1. gas-phase reaction W(O)Et4 → W(O)Et3 + Et: PBE0-D3(BJ) interatomic distance from tungsten to the carbon atom of the leaving ligand in the reactant 2.199 Å, summed Wiberg-Mayer bond order to the departing ligand 0.74, compliance-based force constant of the bond that breaks 188 N/m, QTAIM charge of the leaving ligand in the reactant -0.37 e, De to unrelaxed fragments 291 kJ mol⁻¹